DFT results

Formula & Case & Method & Remark & Result \\
\hline
SiH3(NiPr2) adsorbate on a clean TiO2(101) substrate (anatase phase) & adsorbed without dissociation, 0.86/nm² & r2SCAN+rVV10 & - & shortest bond from adsorbate H to surface Ti 2.12 Å; largest change in Si-H bond length on adsorption 0.029 Å; largest change in Si-N bond length on adsorption -0.012 Å \\
SiH2(NHtBu)2 adsorbed on bare C54-TiSi2(001) & adsorbed without dissociation, 0.64/nm² & rev-vdW-DF2 & the thin slab distorts; the surface is metastable, as it has a lower form; at best metastable, as a reacted form is lower in r2SCAN+rVV10 & shortest bond from adsorbate H to surface Ti 1.92 Å \\